DFT (PBEsol) gives the Nb₈Rh(110) surface (I4/mmm) (6.8-Å-thick slab) a surface energy γ of 2.70 J m-2. DFT (PBEsol) predicts that the InGa₄PAs₄(010) surface (Imm2) (6.0-Å-thick slab) has an electron affinity of 4.89 eV. DFT (r2SCAN) gives LaIr2GeSi (I4mm) an E_form of -1.00 eV atom⁻¹. DFT (r2SCAN) predicts that Ga substituting for In (12-fold site) in BaPt4In6 (P-6m2) (1 in 18) has an a-axis lattice constant of 7.810 angstrom, a lattice constant c of 4.439 angstrom, a mean dopant–neighbour distance over the 12 closest atoms of 3.098 angstrom and a volume change per atom of -0.884 %. DFT (PBEsol) gives FeCo₅Pd₂ (P3m1) (remark: without LO-TO splitting) a highest Γ-point phonon frequency of 294 cm-1. DFT (r2SCAN) gives neutral antisite iridium on the indium sublattice in IrIn₂ (Fm3̄m) (24-site supercell) a DOS within ~0.4 eV of E_F of 0.574 states/eV per atom. SevenNet-l3i5 (machine-learned potential) gives the (110) surface of Zr4Zn3Al (P4/mmm) (8.6 Å film) a surface energy γ of 1.19 J m-2. DFT (r2SCAN) predicts that the RuNi₂Al₃(101) surface (P4/mmm) (8.4-Å-thick slab) has a mean distance to the closest neighbouring atom of 2.436 angstrom, a geometric slab thickness excluding atomic radii of 7.140 angstrom and a shortest interatomic distance of 2.370 angstrom. hybrid DFT (HSE06) predicts that Mg2NiS4 (Cmmm) has a computed band-gap energy of 0.75 eV. rMS-RPBEl predicts that Rh₇In₃ (C2/m) has a computed band-gap energy of 0.00 eV. MACE-MPA-0 (machine-learned potential) predicts that neutral antisite nickel on the platinum sublattice (next to 12 Pt) in Pt₃Ni (P6̄m2) (Pt-rich limit, 36-atom supercell) has a formation enthalpy of -0.24 eV. hybrid DFT (HSE06) gives PbGe₁₁O₁₆ (C222) a computed band-gap energy of 1.75 eV. DFT (r2SCAN) predicts that neutral antisite nickel on the aluminum sublattice (next to 6 Al, 4 Cu and 4 Ni) in CoNi₂CuAl₄ (P4mm) (relative to the pure elements, supercell of 32 atoms) has a formation enthalpy of 0.83 eV. PBEsol+D3(BJ) gives a neutral vacant oxygen site (site 2 of 2) in BaBiO₃ (R3) (relative to the pure elements, supercell of 30 atoms) (remark: doubtful: it includes the strain energy of another functional's geometry) a formation enthalpy of 1.50 eV. DFT (r2SCAN) predicts that a copper-on-palladium substitution (site 4 of 4) in Y₃Pd₈Au (Cm) (1 out of 24) has a lattice constant c of 9.349 angstrom, a mean dopant–neighbour distance over the 12 closest atoms of 2.841 angstrom and a volume change per atom of -0.618 %. r²SCAN+SOC predicts that a gallium-on-zinc substitution in CaMgZn₂Al₂ (P3̄m1) (1 out of 12) has a DOS within ~0.4 eV of E_F of 0.341 states/eV per atom. hybrid DFT (HSE06) gives the (001) surface of VPd (P4/nmm) (5.9 Å film) an electron work function of 4.87 eV. DFT (r2SCAN) predicts that the quaternary Heusler MnRhCoSn(110) surface (F4̄3m) (4.3-Å-thick slab) has a net magnetic moment μ of 1.48 μ_B/atom. DFT (PBEsol) gives a chlorine-on-boron substitution in BaB₆ (Pm3̄m) (2.08% Cl doping) a computed electronic gap between occupied and empty levels of 0.000 eV. HSE12 predicts that the La₂AuCu(110) surface (Pmn2₁) (7.9-Å-thick slab) has a computed band-gap energy of 0.00 eV. DFT (PBEsol) gives the (100) surface of In2Al3Sb5 (Imm2) (8.9 Å film) an electron affinity of 4.04 eV. DFT (r2SCAN) predicts that LaPdAuIn (R3m) has an a-axis lattice constant of 4.752 angstrom and a lattice constant c of 14.22 angstrom. DD-RSH-CAM gives Hf₂TiGeO₈ (P2/m) a computed largest spacing between adjacent energy levels near the Fermi level of 5.134 eV and a computed electronic gap between occupied and empty levels of 5.134 eV. DFT (r2SCAN) gives a palladium-on-cobalt substitution in Nb₂Fe₃Co (R3̄m) (1 out of 4) a ΔE_sub of 0.45 eV. DFT (PBEsol) predicts that the ordered Ga₀.₆Al₀.₄Sb(100) surface (C2) (4.8-Å-thick slab) has a mean distance to the closest neighbouring atom of 2.705 angstrom, a geometric slab thickness excluding atomic radii of 4.101 angstrom and a shortest interatomic distance of 2.642 angstrom. DFT (r2SCAN) predicts that the Co₄Ni₈Cu(100) surface (C2/m) (11.6-Å-thick slab) has an electron work function of 4.34 eV. PET-OMAD-S (machine-learned potential) predicts that a neutral Sn vacancy (3-fold site) in PbSn2ZnS4 (Cm) (32-atom cell, from the pure elements) has a formation enthalpy of 1.58 eV. DFT (PBEsol) predicts that a neutral vacant antimony site (site 4 of 7) in InGa₃Al₃Sb₇ (P1) (relative to the pure elements, supercell of 28 atoms) has a formation enthalpy of 2.67 eV. DFT (PBEsol) predicts that TiTaSe₄ (C2/m) has a DOS within ~0.4 eV of E_F of 0.414 states/eV per atom. r²SCAN+SOC predicts that neutral antisite magnesium on the gold sublattice in Mg₄Au₂Sn (R3̄m) (28-site supercell) has a DOS within ~0.4 eV of E_F of 0.306 states/eV per atom. r²SCAN+rVV10 gives MnAu₆Ag₂ (C2/m) (remark: doubtful: it includes the strain energy of another functional's geometry) an E_form of -0.14 eV atom⁻¹. hybrid DFT (HSE06) predicts that a (100) film of MgY2S3 (about 8 Å thick ({110} on the underlying cubic axes), with Sc for the outermost Y) has an electron work function of 2.92 eV.